First-principles data

r²SCAN predicts that Y2Cu2Zn (#71) has a plasma frequency ω_p of 4.04 eV, a v_F,rms of 4.41 ×10⁵ m/s, a λ × ρ_0 of 14.6 ×10⁻¹⁶ Ω m², a lowest plasma frequency ω_p of 3.42 eV, a largest principal value of ω_p of 4.46 eV and a ρ_0λ along the best axis of 12.0 ×10⁻¹⁶ Ω m².

r²SCAN gives Sr2BiF2 (#139) a 6s orbital population per Bi atom (occupied states) of 1.9, a Bi 6s-band center vs. E_F (occupied states) of -10.35 eV, a 6p orbital population per Bi atom (occupied states) of 4.4, a Bi 6p-band center vs. E_F (occupied states) of -1.69 eV, a 2p orbital population per F atom (occupied states) of 5.8 and a F 2p-band center vs. E_F (occupied states) of -6.81 eV.

r²SCAN gives the 99Ru Mössbauer spectrum of YScRuRh (#99) a Ru Mössbauer shift δ (w.r.t. Ru metal) of -0.15 mm/s, a nuclear quadrupole coupling constant of ruthenium of 0.19 mm/s, a principal component of the electric field gradient at the ruthenium site of 2.41 ×10²¹ V/m² and an asymmetry parameter η of the Ru EFG tensor of 0.00.

r²SCAN gives Hf2GeAs (#123) a D(E_F) with spin-orbit interaction of 0.36 per eV per atom.